Calculations on orthorhombic Pt6TaMg (space group Cmmm) with HSE06 hybrid DFT yield a compression modulus of 241 GPa.
With DFT (PBEsol), we obtain for tetragonal Mg2CaNP (space group P4/mmm) a compression modulus of 85 GPa.